Computed values

Calculations on a neutral vacant barium site (Va_Ba) (11-fold site) in Ba6RhSb2 [P31m] (27 atoms per supercell) with DFT-PBEsol (remark: doubtful: a label or description may not fit the structure that was computed) yield an average outward relaxation of the first-neighbor shell around the defect of -0.300 Å and a maximum atomic displacement in the host lattice of 3.140 Å.
Calculations on Sr substituting for Ca in Ba2CaMg3 [P4/mmm] (1 in 4) with DFT-PBEsol yield a density of states within about 0.4 eV of the Fermi energy of 0.932 states/eV per atom.
Calculations on a neutral O vacancy (next to 3 Ge and 1 Mg) in Mg2Ge3O8 [P63mc] (26-atom cell, from the pure elements) with DFT-HSE06 (remark: doubtful: it includes the strain energy of another functional's geometry) yield a formation energy E_f of 5.7 eV.
Calculations on a neutral vacant tungsten site (Va_W) (site 1 of 2) in TaW2CrN4 [P1] (32-atom supercell, referenced to the pure elements) with mBEEF (remark: doubtful: it includes the strain energy of another functional's geometry) yield a formation energy E_f of 0.3 eV.